First-principles data

an extra Nb atom in amorphous NbN, relaxed from the largest voids, mean over sites; RPBE on r²SCAN geometries (remark: the same calculation in r2SCAN missed its lab check; a learned potential made the glass; the glass settled further at some sites; other atoms move most in some hops; single hops understate the barrier to diffusion); barrier of the easiest single hop 1.93 eV
reaction Ru(C6H6)(chd)* → Ru(cyclo[CH2CHCHCHCHCH])(C6H6)* + H* on Ru(0001) precovered with 7.5 CO per nm², 1.59 nm² cell, chd: 1,3-cyclohexadiene; harmonic transition-state theory on rev-vdW-DF2 (remark: this method missed its lab check on clean surfaces' barriers; any barrier to entering the layer is left out; may be too fast, as any rise to the separated fragments isn't counted); log10 of the reaction probability per collision from the gas (300 °C, if the layer doesn't block it) 0.0
α-cristobalite SiO2(101) with 4.9 single silanols per nm², reaction O-AlEt2* + N2H4 → O-AlEt(NHNH2)* + C2H6 (co-reactant's ligand exchange; following O-H* + AlEt3 → O-AlEt2* + C2H6; the grafted Al is bonded to one O and one OH of the surface), 1.63 nm² cell; transition-state theory on rev-vdW-DF2//r²SCAN+rVV10 (remark: r2SCAN+rVV10 missed its lab check on barriers); log10 of the rate constant of crossing the barrier in s⁻¹ (from the adsorbed state, 100 °C) 4.3; log10 of the rate constant of crossing the barrier in s⁻¹ (from the adsorbed state, 200 °C) 6.0; log10 of the rate constant of crossing the barrier in s⁻¹ (from the adsorbed state, 300 °C) 7.1; log10 of the rate constant of crossing the barrier in s⁻¹ (from the adsorbed state, 400 °C) 7.9
near-interface Si dangling bond (back bonds: 2 Si, 1 O) in HfO₂ on Si(001), 0.6 Å into the Si from interface 2, the lower (001) face of Si against HfO2, total charge 0, reaction: Si-H + H2O → Si-OH + H2; HISS (remark: one path at one site in one model; more than one step, with one saddle converged; not checked against measurements); energy of the transition state relative to the neutral passivated site alone and H2O in the gas 1.76 eV
amorphous HfO₂ bearing 6.7 OH groups per square nanometer, Ti atom (bonded to 4 I, and to 2 O of the surface) of intact adsorbed TiI4, coverage 0.84 per nm²; r²SCAN+rVV10 (remark: one small patch, and a learned potential made the glass); shortest bond length Ti-I 2.63 Å; longest bond length Ti-I 2.83 Å; bond length Ti-O (to the surface) 2.03 Å; height above the adsorbate-free surface's top heavy atom 0.4 Å
amorphous Ga-Zn oxide (Ga:Zn = 1:5), H atom (of a hydroxyl; nearest O at 0.975 and 2.20 Å; its O has Zn at 1.94 Å (which has 4 O), Zn at 2.02 Å (4 O), Zn at 2.12 Å (4 O)) at an O vacancy holding two H (charge +2; as one H on metal and a hydroxyl; the missing O was bonded to 1 Ga and 3 Zn; nearest metals Ga at 1.7 Å, Zn at 2.1 Å, Zn at 2.1 Å, Zn at 2.3 Å and Zn at 3.4 Å); r2SCAN meta-GGA (remark: such values missed their lab check, which had only other elements; a learned potential made the glass); quadrupole coupling C_Q of ²H 0.269 MHz; field-gradient asymmetry η 0.04
clean copper (100) surface, ordered monolayer of the thiol C7H8S (R-SH → RS* + ½ H2, R = benzyl), 3.94 molecules per nm², 2 per cell; rev-vdW-DF2 (remark: this kind of calculation missed its lab check; without the metal adatoms that real thiolates bind; such changes were mostly too negative); change in work function on coating -1.41 eV
wurtzite AlN (No. 186), Sb_N, charge +1, spin 1/2, about C3v symmetry, nucleus: Al with 4 N at 1.87 to 2.12 Å, 1 Sb at 2.55 Å and 3 Al at 2.61 Å, 2.55 Å from the atom with the most spin; DD-PBE0 on HSE06 geometries; quadrupole coupling eQVzz/h of ²⁷Al 13.3 MHz; net spin on the atom (in its Voronoi cell) 0.089 electrons
amorphous InGaZnO_x (In/Ga/Zn molar ratio 5/1/3), Ga atom (bonded to 4 O; 2.74 Å from the defect) at interstitial H (charge -1; as a hydroxyl; nearest metals Zn at 2.6 Å, Zn at 2.6 Å, In at 2.6 Å, In at 2.6 Å and Ga at 2.7 Å); r2SCAN meta-GGA (remark: such values missed their lab check; a learned potential made the glass; metals trap two of the electrons, and in HSE06 such forms are almost never as stable as charge +1; includes a lasting rearrangement of the glass); quadrupole coupling C_Q of ⁷¹Ga -7.8 MHz; field-gradient asymmetry η 0.69
MgCl₂(101̄4) facet, ligand transfer Cl* + Sn(acac)2 → acac* + SnCl(acac), which hands acac to a top Mg atom (originally bonded to 5 Cl), 1.56 nm² cell; RPBE//r²SCAN+rVV10 (remark: not checked against measurements); energy of the most strongly bound state found (relative to the separated reactants) -0.37 eV; reaction energy (from the most strongly bound state found to the separated products) -0.06 eV
Cl-substituted 2H-WSe₂ (P63/mmc, 2.08% of Se replaced, N_Cl = 6.7×10²⁰ cm⁻³), bulk layered crystal, periodic array of neutral dopants, at the undoped r2SCAN+rVV10 lattice, no spin-orbit coupling; r²SCAN on r²SCAN+rVV10 geometries (remark: the same calculation in HSE06 missed its lab check); calculated change in the band gap (undoped host with as many electrons in jellium) -0.003 eV
Ge vacancy with added 4 H near the interface of pseudomorphic Si0.5Ge0.5 on Si(001), 3.5 Å into the Si0.5Ge0.5 from interface 1; HSE06 hybrid DFT (remark: one site in one model; not checked against measurements); binding energy (positive if bound) relative to 4 free H atoms (Fermi level at mid-gap of Si0.5Ge0.5) 10.87 eV; binding energy (positive if bound) relative to 4 free H atoms (Fermi level at the CBM of Si0.5Ge0.5) 10.18 eV
4H-SiC, Al_Si–Fᵢ center, on the hexagonal site of Si, net spin 0 μB at charge 0 and 1 μB at charge -1, in a metastable form at charge 0; HSE06 hybrid DFT (remark: one charge is never the lowest (negative U); one vibration describes it poorly; such values missed their lab check); Huang Rhys factor (charge 0, from the geometry of charge -1) 55; effective phonon energy (charge 0, along the 0/-1 configuration coordinate) 34 meV; effective phonon energy (charge -1, along the 0/-1 configuration coordinate) 42 meV
chlorinated rutile TiO2(110), with 2.6 terminal Cl and 2.6 bridging Cl per nm², recoil ejection of TiCl from the surface, kick along the outward normal to the group TiCl as a whole, which has 5 Ti-O bonds to the surface and whose Ti lies 2.21 Å below the highest atom, 1.15 nm² cell at 0 K; HSE06 on r²SCAN geometries (remark: not checked against measurements); frozen-atom removal energy (to take neutral TiCl far away with every atom frozen) 16.32 eV
wurtzite GaN (No. 186), Mg_Ga–Zn_Ga center, charge 0, spin 1, about Cs symmetry, nucleus: N with 3 Ga at 1.92 to 1.94 Å and 1 Zn at 2.01 Å, 3.22 Å from the atom with the most spin, mean of 2 alike; r²SCAN on HSE06 geometries (remark: probably depends on the cell's size; the sign means little, as η is near 1); quadrupole coupling eQVzz/h of ¹⁴N 0.25 MHz
zinc-blende SiGe (F-43m), Nb on Si's site, an ordered alloy, charge -1, spin 1, about Td symmetry, nucleus: Si with 4 Ge at 2.39 to 2.40 Å, 7.87 Å from the atom with the most spin, mean of 12 alike; DD-PBE0 on HSE06 geometries (remark: the isotropic part lacks core polarization); isotropic ²⁹Si hyperfine coupling a -1.18 MHz; axial ²⁹Si hyperfine coupling b (A∥ = a + 2b) 0.08 MHz
Ge in place of Ga at the 180° domain wall on (21-30) in wurtzite GaN, an IDB* with a kink every 2½ cells, whose step moves those kinks, charge +1, one defect per 87 Å² of wall; r²SCAN+rVV10; shortest bond of Ge (at its best place at the wall) 1.86 Å; Bader charge of Ge (at its best place at the wall) 2.10 e; shortest bond of Ge (in its preferred domain) 1.88 Å; Bader charge of Ge (in its preferred domain) 2.07 e
Ga_i point defect near the interface of a-Al₂O₃ on a-InGaZn₄O₇, 1.0 Å into the amorphous InGaZn4O7 from interface 1, bonded to 5 O at charge +3, bonded to 3 O + 1 Zn at charge +1; TASK (remark: one site in one model; includes a wider rearrangement of the stack; the defect moves or rebonds away from this site; the same calculation in HSE06 missed its lab check); transition level above valence band of amorphous InGaZn4O7 (+3/+1) 2.24 eV
a-GaZnO (Ga:Zn = 5:1), Ga atom (with a share of the trapped electrons; neighbours O at 1.89, 1.95, 2.01 and 2.06 Å; nearest metal Ga at 2.48 Å; 1.63 Å from the defect) at an O vacancy with one H 2.9 Å away (charge -1; as H on metal; the missing O was bonded to 3 Ga; the metals nearest to the vacant site are Ga at 1.6 Å, Ga at 1.6 Å, Ga at 2.1 Å, Ga at 3.4 Å and Ga at 3.4 Å); LAK on r²SCAN geometries (remark: such values missed their lab check; a learned potential made the glass; metals trap two of the electrons); quadrupole coupling C_Q of ⁷¹Ga 20.5 MHz; field-gradient asymmetry η 0.79
amorphous In₂O₃, O atom (bonded to 4 In; 3.84 Å from the defect) at interstitial H (charge -1; as a hydroxyl; nearest metals In at 2.5 Å, In at 2.6 Å, In at 2.8 Å, In at 2.9 Å and In at 3.0 Å); LAK on r²SCAN geometries (remark: such values missed their lab check; a learned potential made the glass; it may ionize in a larger cell; metals trap two of the electrons, and in HSE06 such forms are almost never as stable as charge +1; includes a lasting rearrangement of the glass); quadrupole coupling C_Q of ¹⁷O -1.61 MHz
amorphous InGaZnO_x (In/Ga/Zn molar ratio 1/2/1), O atom (bonded to 1 Ga and 3 Zn; 3.01 Å from the defect) at interstitial H (charge -1; as a hydroxyl; nearest metals In at 2.5 Å, Zn at 2.6 Å, In at 2.7 Å, In at 2.7 Å and Zn at 2.8 Å); r2SCAN meta-GGA (remark: not checked against measurements; a learned potential made the glass; it may ionize in a larger cell; metals trap two of the electrons, and in HSE06 such forms are almost never as stable as charge +1; includes a lasting rearrangement of the glass; without the cell's charged background, about 0.2 eV higher per unit of positive charge; with the core hole its sign may differ); initial-state O 1s binding-energy shift (relative to its element's mean in the defect-free film) 0.15 eV; initial-state O 1s binding-energy shift (relative to the same atom without the defect) -0.17 eV
a-InZnO (In:Zn = 1:3), Zn atom (bonded to 4 O; 3.96 Å from the defect) at interstitial H (charge +1; as a hydroxyl; nearest metals Zn at 2.4 Å, Zn at 2.5 Å, Zn at 2.7 Å, In at 2.8 Å and Zn at 3.0 Å); r2SCAN meta-GGA (remark: not checked against measurements; a learned potential made the glass; without the cell's charged background, about 0.2 eV higher per unit of positive charge; with the core hole its sign may differ); initial-state Zn 1s binding-energy shift (relative to its element's mean in the defect-free film) -0.04 eV; initial-state Zn 1s binding-energy shift (relative to the same atom without the defect) 0.02 eV
monoclinic ZrO2 (P21/c), Ge on Zr's site next to La on Zr's site, charge 0, spin 1/2, about C1 symmetry, nucleus: Ge with 6 O at 1.87 to 2.03 Å, part of the defect, 2.92 Å from the atom with the most spin; HSE06 hybrid DFT (remark: a lower, rearranged state exists); quadrupole coupling eQVzz/h of ⁷³Ge 5.79 MHz; field-gradient asymmetry η 0.51; net spin on the atom (in its Voronoi cell) -0.004 electrons; net s spin on the atom (in its PAW sphere) -0.002 electrons; net p spin on the atom (in its PAW sphere) -0.004 electrons
the gas-phase reaction MoOF4 + Si(OCH3)(OSiH3)3 → Mo(OSi(OSiH3)3)(CH3O)F4, second reactant: a molecular model of a methoxy group; surface modeled: silica; transition-state theory with Eckart tunneling on ωB97M-V//ωB97X-D3(BJ) (ωB97X-V for some structures) (remark: not checked against measurements); log10 of the rate constant in cm³ molecule⁻¹ s⁻¹ (100 °C, high-pressure limit) -25.1; log10 of the rate constant in cm³ molecule⁻¹ s⁻¹ (200 °C, high-pressure limit) -23.3; log10 of the rate constant in cm³ molecule⁻¹ s⁻¹ (300 °C, high-pressure limit) -22.2; log10 of the rate constant in cm³ molecule⁻¹ s⁻¹ (400 °C, high-pressure limit) -21.3
MoO₂I₂ on Mo(321) with 12.6 preadsorbed NH per nm², 1.11 nm² cell; rev-vdW-DF2 (remark: it may split as it lands); net Bader charge on the adsorbate -1.32 e; work function change on adsorption 1.18 eV; highest harmonic wavenumber of the adsorbate 939 cm-1
the reaction MoF2* + H* → MoF* + HF* on Mo/Si-terminated tetragonal MoSi2(110); harmonic transition-state theory on rev-vdW-DF2 (remark: this method missed its lab check on barriers; the saddle is only one stage's, and another may be higher; DFT didn't follow the whole path); log10 of the forward rate constant in s⁻¹ (200 °C, per site at unit coverages) -2.3; log10 of the forward rate constant in s⁻¹ (300 °C, per site at unit coverages) 0.5; log10 of the forward rate constant in s⁻¹ (400 °C, per site at unit coverages) 2.5; log10 of the backward rate constant in s⁻¹ (300 °C, per site at unit coverages) 11.3
bare GaSb(110), etch step (*Sb)2(*SbF)GaF → the surface without it + GaF(g) (GaF leaving; once the site has reacted with 1 F2), 1.58 nm² cell; r²SCAN+rVV10 (remark: it's only for a move to another site; the saddle may be that of another motion); Bader charge of the reacting Ga atom at the transition state 0.69 e
Ge(111) with a single hydrogen atom chemisorbed on each first-layer germanium atom, etch step (*Ge)GeF3 + HF(g) → *GeH + GeF4(g) (HF breaking the last Ge-Ge back bond), 1.25 nm² cell; RPBE//r²SCAN+rVV10 (remark: not checked against measurements); adsorption energy before reaction (negative if bound) -0.08 eV; reaction energy (from the separated reactants to the separated products) 0.34 eV; reaction energy (from the separated reactants to the adsorbed products, before desorption) 0.59 eV; desorption energy of the gaseous product -0.24 eV
Os (No. 194), C at a vacancy trap site, vacancies in equilibrium, under 1 bar each of CH4 and H2, if no compound forms; r2SCAN meta-GGA (remark: not checked against measurements); log10 of the solubility in C atoms per host atom (100 °C) -69.8; log10 of the solubility in C atoms per host atom (400 °C) -36.0; log10 of the solubility in C atoms per host atom (800 °C) -20.1
(100) face of ZnCl₂ in the δ phase, reaction Zn(Me2amd)* + Cl* + H(Me2amd)(g) → Zn(Me2amd)2* + HCl(g) (Me2amd = N,N'-dimethylacetamidinate) at a top Zn atom (originally bonded to 4 Cl), 1.82 nm² cell; rev-vdW-DF2//r²SCAN+rVV10 (remark: not checked against measurements; a state may be metastable); reaction energy of the ligand's uptake 0.80 eV
amorphous InGaZnO_x (In/Ga/Zn molar ratio 2/3/1), O atom (bonded to 3 In and 1 Ga; to 2 In and 1 Ga without the defect; 3.88 Å from the defect) at an O vacancy (charge +2; the missing O was bonded to 2 In, 1 Ga and 1 Zn; nearest metals In at 2.1 Å, Ga at 2.2 Å, In at 2.3 Å, Zn at 2.6 Å and In at 3.2 Å); r2SCAN meta-GGA (remark: such values missed their lab check; a learned potential made the glass; the sign means little, as η is near 1); quadrupole coupling C_Q of ¹⁷O -4.05 MHz; field-gradient asymmetry η 0.91
the aqueous cleavage of the Ge-Ge bond of GeH3-GeH3 (a cluster model of germanium) by water (helped by H3PO4), 3 further explicit waters, etchant at 1 mol/L, direct path with no adduct; ωB97M-V/C-PCM//B3LYP-D4 (remark: this method missed its lab check; ωB97M-V's barriers for Ge and SiGe are far above those from measured etch rates); Gibbs energy barrier at 25 °C (largest rise from the reactants or any minimum reached first) 195.9 kJ/mol; log10 of the Eyring rate per bond in s⁻¹ (25 °C, 1 mol/L of etchant) -21.5